We ran r²SCAN on the (001) surface of rock-salt CaTe (Fm-3m) (9.4 Å film) (remark: doubtful: it includes the strain energy of another functional's geometry) and found that its surface energy is 0.3 J/m2.
We ran LDA on a Mo₂Co₂Ni(110) slab (I4/mmm) (5.5 Å thick film) (remark: doubtful: it includes the strain energy of another functional's geometry) and found that its surface energy is 3.4 J/m2.
We ran PBEsol on a fcc ruthenium(001) slab (15.2 Å thick film) (remark: doubtful: it includes the strain energy of another functional's geometry) and found that its surface energy is 3.4 J/m2.
When a CoPt(001) slab (Pmma) (13.7 Å thick film) is calculated with PBEsol, the surface energy is 2.1 J/m2.
When a CaAl₂Si₂(11-20) slab (P-3m1) (8.3 Å thick film) is calculated with PBEsol+D3, the surface energy is 1.2 J/m2.
When the (111) surface of vacancy-ordered double perovskite Cs2SnBr6 (Fm-3m) (18.7 Å film) is calculated with MACE-MPA-0 (machine-learned potential), the surface energy is 0.1 J/m2.
When the (11-20) surface of wurtzite ZnS (P63mc) (7.7 Å film) is calculated with PBE, the surface energy is 0.4 J/m2.
When the (11-20) surface of KBiS2 (R-3m) (8.3 Å film) is calculated with r²SCAN, the surface energy is 0.3 J/m2.
When a beta-gallium oxide(001) slab (C2/m) (5.6 Å thick film) is calculated with r²SCAN, the surface energy is 0.9 J/m2.
We ran PBEsol on a WMo₅(100) slab (P2/m) (8.2 Å thick film) and found that its surface energy is 3.4 J/m2.
When the (100) surface of MnP-type PdSi (Pnma) (5.6 Å film) is calculated with PBE (remark: doubtful: it includes the strain energy of another functional's geometry), the surface energy is 1.5 J/m2.
When a (001) slab of ferruccite (sodium tetrafluoroborate) (10.4 Å thick film) is calculated with PBEsol (remark: doubtful: it includes the strain energy of another functional's geometry), the surface energy is 0.1 J/m2.
When a Si₃C(110) slab (Imm2) (16.1 Å thick film) is calculated with PBEsol, the surface energy is 1.5 J/m2.
When an indium bismuthide(110) slab (F-43m) (14.5 Å thick film) is calculated with r²SCAN (remark: doubtful: it includes the strain energy of another functional's geometry), the surface energy is 0.3 J/m2.
When a Hf₃CN₂(001) slab (I4/mmm) (6.9 Å thick film) is calculated with PET-OMAD-S (machine-learned potential), the surface energy is 1.3 J/m2.
When a FeB-type titanium monosilicide(100) slab (9.7 Å thick film) is calculated with PBEsol, the surface energy is 2.6 J/m2.
We ran PBE on the (110) surface of θ-Al2O3 (C2/m) (5.7 Å film) and found that its surface energy is 1.4 J/m2. As measured, Al2O3 (phase not stated) has a mean surface energy of 0.905 J/m² (face).
When a Cu3Au-type PdCu₃(111) slab (8.6 Å thick film) is calculated with MEAM (force field), the surface energy is 1.3 J/m2.
We ran r²SCAN on the (001) surface of monoclinic CoSb2 (P21/c) (11.5 Å film) (remark: doubtful: it includes the strain energy of another functional's geometry) and found that its surface energy is 0.9 J/m2.
When a dihafnium sulfide(10-10) slab (P6₃/mmc) (11.6 Å thick film) is calculated with PET-OMAD-S (machine-learned potential), the surface energy is 2.0 J/m2.
We ran PBE on a GaAl₂P₃(11-20) slab (P3m1) (7.8 Å thick film) and found that its surface energy is 0.8 J/m2.
We ran PBE on a 2H-indium arsenide(10-10) slab (11.2 Å thick film) and found that its surface energy is 0.4 J/m2. In experiments on InAs (F-43m), the surface energy is 0.43 J/m² (single crystal, (110) face, indentation).
When an ordered Ga₀.₅Al₀.₅Sb(11-20) slab (P3m1) (8.8 Å thick film) is calculated with SevenNet-l3i5 (machine-learned potential), the surface energy is 0.4 J/m2.
We ran r²SCAN+rVV10 on the (11-20) surface of PdTeSe (P3m1) (9.8 Å film) (remark: doubtful: it includes the strain energy of another functional's geometry) and found that its surface energy is 0.8 J/m2.